cubic HgLu (Pm-3m) (in the LuAu lattice) was studied in PBE+D3(BJ), where its density of states within about 0.2 eV of the Fermi level equals 0.751 states/eV per atom and its mean Fermi velocity equals 4.787 10⁵ m/s.
Within PBEsol, hexagonal GaAs (P63/mmc) is found to have a bulk modulus of 78 GPa. As measured, GaAs (zincblende, F-43m) has a bulk modulus of 75.5 GPa (300 K).